r2SCAN predicts that an interstitial copper atom (Cuᵢ) in yttrium cyanamide (Y₂(CN₂)₃) (C2/m, #12) (remark: in a cell of 22 atoms) has a relaxation volume of one Cu interstitial of 6.2 Å3.